Calculated properties

Compound, Space group, System, Functional, Remark, Result
La₂Sr₃O₅Te, P4/mmm, -, r²SCANh, -, theoretical bandgap energy 1.80 eV
B₅P₂AsBi₂, C2, -, r²SCAN+SOC, -, average volume per atom 15.1 A^3/atom
Ac₃KCs₂Te₆, C2/m, -, HISS, -, theoretical lowest direct bandgap 3.019 eV
Al₆Mg₂CaC₆, P-31m, -, r2SCAN, -, hole eff. mass (directional harmonic avg.) 0.665 m₀; maximum phonon frequency at Γ (simulation cell) 739.8 cm^-1; enthalpy of mixing ΔH_mix from the P-3m1 end members MgAl₂C₂ and CaAl₂C₂ 20.75 meV atom⁻¹
Zr₃Ca₄O₁₀, I4/mmm, -, HISS, without LO-TO splitting, highest Γ-point phonon frequency 828 cm^-1
Cd₃Mg₂S₃Te₂, R3m, -, PET-OMat-S+D3(BJ) (machine-learned potential), -, elastic stiffness c44 10.67 GPa; Poisson's ratio (Voigt–Reuss–Hill average) 0.370; isotropic aggregate V_P 3.876 km/s; v_t (polycrystal) 1.760 km/s; Θ_D (elastic) 195.1 K
Zn₂BeTe₃, Imm2, -, HSE06, -, lowest optical-branch frequency at the BZ center (negative for an imaginary mode) 59.36 cm^-1
Ta₂BaAs₂O₁₁, R-3m, +2.4% (11-20) biaxial strain, SG4, -, mean electronic dielectric constant ε_∞ 3.829; long-wavelength index of refraction (isotropic average) 1.957